Calculated properties

crystal, symmetry, case, theory, calculated E_gap [eV]
C2Cl3N, Cmc21, at 3 GPa, HSE06+D3, 5.74
Al3N7Y4, R3m, -, r²SCAN, 0.62
As2AuCuSr4, P4/mmm, -, HSE, 0.39
Cd3O8Pb5, Cm, on the lattice of Sr3Pb5O8, HSE, 2.32